Within DFT-PBEsol, MgNi3P2 (C2/m) is found to have a bulk modulus B of 163 GPa.
Within r²SCAN+U, CaLaFeSbO6 (P1) is found to have a bulk modulus B of 147 GPa.
Within DFT (r2SCAN), Cr5Te4Se4 (C2/m) is found to have a bulk modulus B of 50 GPa.
Within DFT (r2SCAN), Sr6HfO8 (Fm-3m) is found to have a bulk modulus B of 94 GPa.
Y2WO6 (P212121) was studied in DFT (r2SCAN), where its bulk modulus B equals 148 GPa.
Hf5Ga4 (Pnma) was studied in DFT (r2SCAN), where its bulk modulus B equals 129 GPa.
Zr4CuN2 (Cmcm) was studied in DFT (r2SCAN), where its bulk modulus B equals 180 GPa.
Within DFT (r2SCAN), Cs12Pb11GeBr24Cl12 (P1) is found to have a bulk modulus B of 17 GPa.
Within DFT (r2SCAN), SrGa2As2 (P2/m) is found to have a bulk modulus B of 57 GPa.
Within DFT (r2SCAN), Bi3Sb (R3m) is found to have a bulk modulus B of 30 GPa.
TiV3C2As2 (P3m1) was studied in DFT (r2SCAN), where its bulk modulus B equals 207 GPa.
Within DFT (r2SCAN), Pd5Se2 (C2/c) is found to have a bulk modulus B of 128 GPa.
Sc4AgS2 (Cmcm) was studied in DFT (r2SCAN), where its bulk modulus B equals 90 GPa.
Within DFT (r2SCAN), β-HgS (F-43m) is found to have a bulk modulus B of 58 GPa. As measured, HgS (cinnabar, P3121) has a bulk modulus of 19.4 GPa (diamond-anvil powder XRD).
MgZrNiZn3 (R3m) was studied in DFT (r2SCAN), where its bulk modulus B equals 112 GPa.
Y2Ge (P-62m) was studied in DFT (r2SCAN), where its bulk modulus B equals 69 GPa.